DFT results

[PBEsol+DMFT] C3 Ti2 V2 in R-3m: maximum long-time d-shell magnetic moment in the paramagnetic phase = 0.139 μ_B, largest instantaneous d-electron local moment = 1.740 μ_B, m*/m_band = 1.167
[HSE] Y3Co4As4 in Immm: density of states N(E) averaged over approximately EF ± 0.4 eV = 0.298 states/eV per atom
[HSE06+D3] C3H3BrN2O3 in P21/m, (001) biaxial strain, ε = +0.5%: calculated Eg^dir = 4.324 eV, E(ε) − E(0) = -0.121 meV/atom, average in-plane normal stress (+ tensile, − compressive) = 0.088 GPa
[GGA-PBEsol] C4H7BrINS2 in Cc: formation energy = -0.17 eV per atom
[TM] Nb2Pd in Fmmm: average volume per atom = 16.6 Å3/atom
[PBEsol+DMFT] Au1 In4 Pd5 in P4/mmm, (100) biaxial strain, ε = +3%: maximum long-time d-shell magnetic moment in the paramagnetic phase = 0.012 μ_B, largest instantaneous d-electron local moment = 0.635 μ_B, m*/m_band = 1.006
[GGA-PBEsol] CrFe3Te4 in P-43m: density of states N(E) averaged over approximately EF ± 0.2 eV = 1.228 states/eV per atom, spin polarization ratio near the Fermi energy = -58.98 %, largest atomic spin magnetic moment = 2.261 μ_B
[BEEF-vdW] Rb2MnCl6 in Fm-3m, spins parallel: largest atomic spin magnetic moment = 2.879 μ_B